- Th3PaC4 (I4/mmm): PBEsol volume per atom 17.9 Å³/atom
- Pb3CdTe4 (Pm-3m): r²SCAN+rVV10 volume per atom 32.7 Å³/atom
- HfTaSi (P4/nmm): r²SCAN volume per atom 17.7 Å³/atom
- Ti2NbSe (P4/nmm): r²SCAN volume per atom 18.7 Å³/atom